Q: What does r2SCAN meta-GGA give for Ru3CuAl4 (space group Pmmm)?
A: The formation energy is -0.70 eV per atom.

Q: What does GGA-PBEsol give for CrZr2NbN4 (space group C2/m)?
A: The formation energy is -1.38 eV per atom.

Q: What does r2SCAN meta-GGA give for B5P2NSb2 (space group R3m)?
A: The formation energy is 0.27 eV per atom.

Q: What does PET-OMat-S (machine-learned potential) give for BaAg2SnSi (space group I4mm)?
A: The formation energy is -0.31 eV per atom.

Q: What does r2SCAN meta-GGA give for Ag2HgSnS2Te2 (space group Fmm2, orthorhombic)?
A: The formation energy is -0.21 eV per atom.

Task: estimate the SCAN result for Pd2CoSn (space group F-43m, cubic) (remark: doubtful: it includes the strain energy of another functional's geometry).
Answer: formation energy -0.28 eV per atom

Task: estimate the SevenNet-0 (machine-learned potential) result for V3TaS2Se4Te2 (space group P3m1) (remark: doubtful: it includes the strain energy of another functional's geometry).
Answer: formation energy -0.67 eV per atom

Q: What does DFT-LDA give for V2Pt2Se7Te (space group P3m1, trigonal) (ferromagnetically ordered) (remark: doubtful: it includes the strain energy of another functional's geometry)?
A: The formation energy is -0.44 eV per atom.

Q: What does MS-PBEl give for LuCo (space group Pm-3m)?
A: The formation energy is -0.29 eV per atom.

Task: estimate the PET-OMat-S (machine-learned potential) result for Ti2NbCo3 (space group Amm2, orthorhombic).
Answer: formation energy 0.06 eV per atom

Q: What does GGA-PBEsol give for PbTaNbO6 (space group P-1) (P-1 order with 67% unlike pairs) (remark: doubtful: it relaxed to a cell whose proportions differ from the given one's by over 8%)?
A: The formation energy is -2.51 eV per atom.

Q: What does SevenNet-0 (machine-learned potential) give for La4AsSe7 (space group P-4m2, tetragonal)?
A: The formation energy is -1.69 eV per atom.